First-principles data

At the v2-sregTM level, PuGaSn [No. 191] shows a mean density of states in a window of roughly ±0.2 eV centred on EF of 1.303 states/eV per atom, a spin polarization near EF of 62.89 % and a maximum local spin moment of 5.327 μB.

At the r2SCAN+D3(BJ) level, C₁₈H₁₂N₂Se₂ [No. 2] (at 2 GPa) shows a mean density of states in a window of roughly ±0.4 eV centred on EF of 0.052 states/eV per atom.

According to GLLB-SC, Ga₂TeSe₄ [No. 87] (+1% uniaxial strain along [001]) has an electron effective mass m* of 0.26 m_0.

According to PET-OMat-S (machine-learned potential), Cu₄In₃Sb [No. 65] has a ΔEf of 0.20 eV/atom.